Calculated properties

Q: What does HSE06 at r2SCAN's lattice give for carbon replacing silicon in alpha-quartz SiO2 in P3_221, #154 (C1 geometry, q = +1)?
A: The mean distance from C to 3 O neighbours (for the defect's C) is 1.274 Å.

Task: estimate the rev-vdW-DF2 result for O3 adsorbed on the Ir(211) surface (remark: this method missed its lab check on binding energies; a stray imaginary mode, so a lower structure may lie near; some starts fell apart, so it may be short-lived).
Answer: harmonic free energy of adsorption at 10 Pa (200 °C) -2.46 eV, harmonic free energy of adsorption at 10 Pa (300 °C) -2.23 eV and harmonic free energy of adsorption at 10 Pa (400 °C) -2.01 eV

Q: What does RPBE at r2SCAN's lattice give for a substitutional gold impurity adjacent to the carbon interstitial in Si (charge -2, Cs symmetry, local vibrational mode: the 2nd highest of 2)?
A: The harmonic wavenumber (64-site cell, one k-point) is 692 cm-1.

Task: estimate the r2SCAN+rVV10 result for a C atom (in C8H10O2Ru; bonded to O and Ru, and to 3 Ru of the surface; one of 2 alike) of the adsorbed product of the step Ru(dmbd)(CO)3 → Ru(dmbd)(CO)2* + CO* (dmbd = 2,3-dimethylbutadiene) on adsorbate-free Ru(0001) (surface coverage 0.99 nm⁻²) (remark: the product may have lower forms).
Answer: bond length C-O 1.24 Å, bond length C-Ru 2.01 Å, shortest bond length C-Ru (to the surface) 2.14 Å, longest bond length C-Ru (to the surface) 2.39 Å and height above the adsorbate-free surface's top heavy atom 1.7 Å

Q: What does ωB97M-V//ωB97X-D3(BJ) give for the unimolecular decomposition of CF3CH2I(g) to CH2ICF2(g) and F(g) (parent molecule: 1,1,1-trifluoro-2-iodoethane) (remark: not checked against measurements)?
A: The bond dissociation energy at 0 K is 5.23 eV.

Task: estimate the ωB97M-V//ωB97X-D3(BJ) result for the gas-phase abstraction Ir(MeCp)(chd) + CH3 → Ir(cyclo[CH2CHCHCHCHCH])(MeCp) + CH4 (chd: 1,3-cyclohexadiene) (remark: this method missed its lab check on activation energies).
Answer: activation enthalpy at 298 K (from separated reactants, doublet path) 34.9 kJ/mol

Task: estimate the HISS result for a peroxide center from intrinsic hole trapping (q = +2) in low-density amorphous InGaZnO4 at 5.53 g/cc (on atoms within a few Å of an O site at the top of the valence band, originally bonded to Ga at 1.82 Å, Zn at 2.03 Å, In at 2.05 Å, Fermi level at the conduction band minimum, against the perfect film) (remark: a learned potential made the glass; not checked against measurements, and a related check on crystals missed; one site in one model).
Answer: formation energy (charge +2) 4.16 eV

Q: What does optB88-vdW//rev-vdW-DF2 give for CoCp(CO)2 adsorbed on Si-terminated CoSi2(111) (remark: the same calculation in rev-vdW-DF2 missed its lab check on binding energies)?
A: The harmonic free energy of adsorption at 10 Pa (200 °C) is 0.11 eV, the harmonic free energy of adsorption at 10 Pa (300 °C) is 0.40 eV and the harmonic free energy of adsorption at 10 Pa (400 °C) is 0.69 eV.

Task: estimate the r2SCAN+rVV10 result for a rearranged form of hydroxylated hexagonal La2O3(0001), with OH, after adsorbing 6.7 HCl per nm² (1.20 nm² cell) (remark: a rebuilt layer, which a real surface needn't reach).
Answer: highest occupied level of the slab's upper half (relative to vacuum) -6.82 eV and lowest unoccupied level of the slab's upper half (relative to vacuum) -2.36 eV

Task: estimate the DFT-r2SCAN result for polar orthorhombic (space group No. 29) Hf0.5Zr0.5O2 co-substituted with Al (12.5% of cation sites) and Ce (6.25% of cation sites) plus compensating O-site vacancies (3.12% of O sites) (cell and ions relaxed to zero stress, single Hf13Zr13Al4Ce2O62 SQS cell, single-domain state, 1 along the long axis, 3 along P measured from the fluorite phase) (remark: not checked against measurements; the polar phase is strongly distorted).
Answer: piezoelectric constant e33 -1.97 C/m², piezoelectric constant e31 -2.14 C/m², piezoelectric constant e32 -2.48 C/m², piezoelectric constant e15 -0.18 C/m² and piezoelectric constant e24 0.76 C/m²

Task: estimate the DFT-r2SCAN result for a-InGaZnO (In:Ga:Zn = 2:2:1) with one O atom replaced by N (oxygen position formerly bound to four indium atoms at 2.10, 2.11, 2.16 and 2.65 Å, Fermi level at the bottom of the conduction band, relative to half a molecule each of N2 and O2) (remark: a learned potential made the glass; not checked against measurements, and a related check on crystals missed; a single hole may be bound too weakly; one site in one model).
Answer: formation energy (charge 0) 4.65 eV

Task: estimate the rev-vdW-DF2 result for CH3CNCH2* dissociation to CH3CNCH* + H* on the IrAl(110) surface exposing both Al and Ir (remark: not checked against measurements).
Answer: reaction energy (each species adsorbed separately) -0.43 eV

Q: What does transition-state theory on rev-vdW-DF2//r2SCAN+rVV10 (no better than guessing on published processes) give for the initial uptake of (cyclopentadienyl)tris(dimethylamido)hafnium after the inhibitor trimethoxy(phenyl)silane (100 Pa; a full layer wherever it stays) on Cu(111) (clean) vs. a-SiO2 (4.1 OH nm⁻²) (P_prec = 10 Pa) (remark: this method missed its lab check on sticking probabilities; first steps on ideal surfaces, not a film's selectivity; one patch of a glass that a learned potential made; the slab has a lower form; this approach missed its lab check on selectivity; uptake on Cu(111) may be too high)?
A: The log10 of the uptake rate on Cu(111) over that on SiO2 (150 °C) is -1.6, the log10 of the uptake rate on Cu(111) over that on SiO2 (250 °C) is -2.5 and the log10 of the uptake rate on Cu(111) over that on SiO2 (350 °C) is -3.1.

Q: What does ωB97M-V/SMD//B3LYP-D4 with no outer waters give for the aqueous species Cr(C2O4)(H2O)4⁺ (octahedral, quartet, ligand bound by 2 carboxyl O; ligand, in any protonation state: oxalate)?
A: The intrinsic atomic orbital charge on Cr is 1.56 e, the intrinsic atomic orbital charge on the oxalate ligand is -1.34 e, the mean intrinsic atomic orbital charge per water ligand is 0.19 e, the intrinsic atomic orbital charge on the most positive H is 0.451 e and the spin population on Cr is 2.93.

Task: estimate the r2SCAN + spin-orbit coupling result for alpha-Ga (r2SCAN cell and atomic positions, with b > c > a).
Answer: ballistic conductance per area (across the (001) plane) 0.334 ×10¹⁵ S/m², ballistic conductance per area (across the (100) plane) 0.562 ×10¹⁵ S/m², ballistic conductance per area (across the (010) plane) 0.188 ×10¹⁵ S/m², ballistic conductance per area (across the (110) plane) 0.506 ×10¹⁵ S/m², ballistic conductance per area (across the (101) plane) 0.471 ×10¹⁵ S/m² and ballistic conductance per area (across the (011) plane) 0.303 ×10¹⁵ S/m²

Q: What does r2SCAN-D4//ωB97X-D3(BJ) give for the pre-reaction complex for the gas-phase reaction MoOF4 + HOSiH2OSiH2OH → Mo(OSiH2OSiH2OH)(OH)F4 (singlet; path: proton relay through the neighboring OH; second reactant: a molecular model of a pair of neighbouring silanols; surface modeled: silica) (remark: not checked against measurements)?
A: The enthalpy at 298 K relative to the separated reactants is -75.7 kJ/mol.

Q: What does LAK on r2SCAN geometries give for an O atom (bonded to 3 Zn; 3.13 Å from the defect) at interstitial H (charge -1; as H on metal; nearest metals Ga at 1.6 Å, Zn at 1.8 Å, Zn at 2.8 Å, Ga at 2.9 Å and Ga at 2.9 Å) in amorphous Ga-Zn oxide (Ga:Zn = 1:2) (remark: such values missed their lab check; a learned potential made the glass; usually not the lowest form at this charge)?
A: The quadrupole coupling C_Q of ¹⁷O is 2.60 MHz.

Q: What does ωB97M-V//r2SCAN+rVV10 give for the reaction [C5H13O2Si]* + Ru(tmm)(CO)3 → [C5H13O2Si]Ru(tmm)(CO)2* + CO (Ru(tmm)(CO)3 = tricarbonyl(trimethylenemethane)ruthenium) at a full inhibitor layer of trimethoxy(propyl)silane (bound by Si(nPr)(OMe)3 + H* → SiC5H13O2* + CH4O; 2.5 per nm²), less one molecule per cell, on amorphous HfO2 with 6.7×10¹⁴ OH/cm² (supercell area of 1.19 nm²) (remark: not checked against measurements; an unconfirmed saddle; one patch of a glass that a learned potential made)?
A: The transition-state energy (relative to the separated reactants) is 0.94 eV and the activation barrier (from the adsorbed state) is 1.67 eV.

Q: What does DFT-r2SCAN give for an O atom (bonded to 3 In and 1 Zn; 3.62 Å from the defect) at an O vacancy (charge 0; the missing O was bonded to 2 In and 2 Zn; nearest metals In at 1.8 Å, Zn at 2.0 Å, Zn at 2.1 Å, In at 2.4 Å and Zn at 3.2 Å) in amorphous In-Ga-Zn-O (In:Ga:Zn = 3:1:1) (remark: not checked against measurements; a learned potential made the glass; with the core hole its sign may differ)?
A: The initial-state O 1s binding-energy shift (relative to its element's mean in the defect-free film) is -0.30 eV and the initial-state O 1s binding-energy shift (relative to the same atom without the defect) is 0.03 eV.

Q: What does vdW-DF2 give for Mo(CO)6 on p(2×1)-O/Mo(110), 0.5 ML O in threefold hollows (coverage 0.89 × 10¹⁴ cm⁻², molecular state) (remark: at best metastable, as a reacted form is lower in r2SCAN+rVV10)?
A: The shortest bond from adsorbate C to surface Mo is 2.15 Å.

Task: estimate the ωB97X-D3(BJ) result for gaseous Nb(SH)5⁺ (doublet, rearranged, cation of: pentakis(sulfanyl)niobium).
Answer: zero-point energy 1.343 eV

Q: What does CCSD(T)//ωB97X-D3(BJ) give for the gas-phase dissociation EtOH → CH2OH + CH3 (parent molecule: ethanol) (remark: not checked against measurements)?
A: The bond dissociation energy at 0 K is 3.67 eV.

Task: estimate the DFT-r2SCAN result for Cl substituting for Al at the coincidence interface of Al-terminated θ-CuAl2(001) with O-terminated α-quartz SiO2(0001) (substitution at the most compressed Al site, coverage one solute per 1.08 nm², 3 and 5 surface cells matched, relative rotation 15°, SiO2 strained 3.5% and -0.4%) (remark: not checked against measurements; an idealized interface, with no sites tried inside the SiO2; the partner has distorted; the solute relaxes over 1 Å off that site).
Answer: segregation energy from a substitutional site in bulk CuAl2 (negative if bound) -2.22 eV

Task: estimate the PBE0-D3(BJ) result for gaseous Si2H6.
Answer: Si-H distance 1.49 Å and Si-Si distance 2.34 Å